formula; space group; case; method; remark; energy of substitution [eV]
N1 O1 Ta1; C2/m; Re_Ta (next to 3 N and 3 O), on 1 of 12 sublattice sites; HSE; doubtful: two programs disagree under PBEsol; 5.5
As1 Ga3 P2; P6₃mc; Hg_Ga (next to 1 As and 3 P), on 1 of 24 sublattice sites; PBEsol+D3; doubtful: it includes the strain energy of another functional's geometry; 1.0